Computed values

According to Boltzmann equation in PET-MAD, on a structure that the potential relaxed and DFT didn't, Mg2 N3 V1 (space group No. 44) (temperature: 300) has a direction-averaged lattice thermal conductivity at 300 K from the phonon BTE with a machine-learning interatomic potential of 57.63 W/(m K), a largest eigenvalue of the κl tensor at 300 K (MLIP + BTE) of 71.14 W/(m K), a min. principal κL (300 K, BTE, MLIP) of 49.98 W/(m K), an anisotropy factor κ_lat(max)/κ_lat(min) at T = 300 K from the BTE with MLIP force constants of 1.42, a Tr(κL)/3 of the isotope-pure crystal at 300 K from the phonon Boltzmann equation with an ML interatomic potential of 60.66 W/(m K) and an average phonon linewidth-to-frequency ratio at 300 K from the Boltzmann transport equation with a machine-learned interatomic potential of 0.47 %.
At the Boltzmann equation in PET-MAD, on a structure that the potential relaxed and DFT didn't level, Ag1 As1 S2 (space group No. 148) (temperature: 300) shows a direction-averaged lattice thermal conductivity at 300 K from the phonon BTE with a machine-learning interatomic potential of 0.48 W/(m K), a largest eigenvalue of the κl tensor at 300 K (MLIP + BTE) of 0.53 W/(m K), a min. principal κL (300 K, BTE, MLIP) of 0.39 W/(m K), an anisotropy factor κ_lat(max)/κ_lat(min) at T = 300 K from the BTE with MLIP force constants of 1.34, a Tr(κL)/3 of the isotope-pure crystal at 300 K from the phonon Boltzmann equation with an ML interatomic potential of 0.48 W/(m K) and an average phonon linewidth-to-frequency ratio at 300 K from the Boltzmann transport equation with a machine-learned interatomic potential of 6.47 %.
At the Boltzmann equation in PET-MAD, on a structure that the potential relaxed and DFT didn't level, Mg1 Mo3 O8 Pt1 (space group No. 186) (temperature: 300) shows a direction-averaged lattice thermal conductivity at 300 K from the phonon BTE with a machine-learning interatomic potential of 12.76 W/(m K), a largest eigenvalue of the κl tensor at 300 K (MLIP + BTE) of 13.88 W/(m K), a min. principal κL (300 K, BTE, MLIP) of 10.54 W/(m K), an anisotropy factor κ_lat(max)/κ_lat(min) at T = 300 K from the BTE with MLIP force constants of 1.32, a Tr(κL)/3 of the isotope-pure crystal at 300 K from the phonon Boltzmann equation with an ML interatomic potential of 12.95 W/(m K) and an average phonon linewidth-to-frequency ratio at 300 K from the Boltzmann transport equation with a machine-learned interatomic potential of 1.19 %.
According to Boltzmann equation in PET-MAD, on a structure that the potential relaxed and DFT didn't, LiBaSr4SbTe4 (space group P4/nmm) (temperature: 300) has a direction-averaged lattice thermal conductivity at 300 K from the phonon BTE with a machine-learning interatomic potential of 4.26 W/(m K), a largest eigenvalue of the κl tensor at 300 K (MLIP + BTE) of 5.03 W/(m K), a min. principal κL (300 K, BTE, MLIP) of 2.73 W/(m K), an anisotropy factor κ_lat(max)/κ_lat(min) at T = 300 K from the BTE with MLIP force constants of 1.84, a Tr(κL)/3 of the isotope-pure crystal at 300 K from the phonon Boltzmann equation with an ML interatomic potential of 4.34 W/(m K) and an average phonon linewidth-to-frequency ratio at 300 K from the Boltzmann transport equation with a machine-learned interatomic potential of 1.29 %.
At the Boltzmann equation in PET-OMat, on a structure that the potential relaxed and DFT didn't level, Bi1 Gd1 O7 Ti2 (space group No. 4) (temperature: 300) (remark: without scattering by spins) shows a direction-averaged lattice thermal conductivity at 300 K from the phonon BTE with a machine-learning interatomic potential of 1.13 W/(m K), a largest eigenvalue of the κl tensor at 300 K (MLIP + BTE) of 1.42 W/(m K), a min. principal κL (300 K, BTE, MLIP) of 0.91 W/(m K), an anisotropy factor κ_lat(max)/κ_lat(min) at T = 300 K from the BTE with MLIP force constants of 1.56, a Tr(κL)/3 of the isotope-pure crystal at 300 K from the phonon Boltzmann equation with an ML interatomic potential of 1.13 W/(m K) and a BTE-calculated a-axis lattice thermal conductivity κL at T = 300 K using a machine learning potential (MLP) of 1.42 W/(m K).
According to Boltzmann equation in PET-MAD, on a structure that the potential relaxed and DFT didn't, Al5 Ga3 O12 (space group No. 1) (temperature: 300) has a direction-averaged lattice thermal conductivity at 300 K from the phonon BTE with a machine-learning interatomic potential of 18.02 W/(m K), a largest eigenvalue of the κl tensor at 300 K (MLIP + BTE) of 21.15 W/(m K), a min. principal κL (300 K, BTE, MLIP) of 14.80 W/(m K), an anisotropy factor κ_lat(max)/κ_lat(min) at T = 300 K from the BTE with MLIP force constants of 1.43, a Tr(κL)/3 of the isotope-pure crystal at 300 K from the phonon Boltzmann equation with an ML interatomic potential of 18.20 W/(m K) and an average phonon linewidth-to-frequency ratio at 300 K from the Boltzmann transport equation with a machine-learned interatomic potential of 0.94 %.
According to Boltzmann equation in PET-MAD, on a structure that the potential relaxed and DFT didn't, Be1 Cu2 Se4 Si1 (space group No. 82) (temperature: 300) has a direction-averaged lattice thermal conductivity at 300 K from the phonon BTE with a machine-learning interatomic potential of 5.49 W/(m K), a largest eigenvalue of the κl tensor at 300 K (MLIP + BTE) of 5.70 W/(m K), a min. principal κL (300 K, BTE, MLIP) of 5.38 W/(m K), an anisotropy factor κ_lat(max)/κ_lat(min) at T = 300 K from the BTE with MLIP force constants of 1.06, a Tr(κL)/3 of the isotope-pure crystal at 300 K from the phonon Boltzmann equation with an ML interatomic potential of 5.54 W/(m K) and an average phonon linewidth-to-frequency ratio at 300 K from the Boltzmann transport equation with a machine-learned interatomic potential of 1.82 %.
At the Boltzmann equation in PET-MAD, on a structure that the potential relaxed and DFT didn't level, aluminium arsenite (space group No. 148) (temperature: 300) shows a direction-averaged lattice thermal conductivity at 300 K from the phonon BTE with a machine-learning interatomic potential of 25.43 W/(m K), a Tr(κL)/3 of the isotope-pure crystal at 300 K from the phonon Boltzmann equation with an ML interatomic potential of 25.44 W/(m K), an average phonon linewidth-to-frequency ratio at 300 K from the Boltzmann transport equation with a machine-learned interatomic potential of 0.94 %, a wave-like tunneling fraction of κL at 300 K from the Boltzmann transport equation with a machine learning potential of 1.25 %, a relative weight of the four-phonon channel in the scattering of phonons that carry heat, from MLIP-based Boltzmann transport at 300 K of 1.8 % and a cutoff MFP giving half of the total lattice thermal conductivity at 300 K by the BTE with a machine-learned force field of 102.0 nm.